In experiments on CSi (cubic, F-43m), the smallest direct gap is 6.0 eV (300 K). With GW (G0W0@PBE), we obtain for CSi (space group P3m1) a theoretical minimum direct energy gap of 3.808 eV.